Calculated properties

DFT (PBEsol) gives Zr2Pt2GaBi (I-42d) (remark: without LO-TO splitting) a top optical phonon of 228 cm⁻¹.
DFT (PBEsol) predicts that Ca2NiP (Amm2) (remark: without LO-TO splitting) has a top optical phonon of 363 cm⁻¹.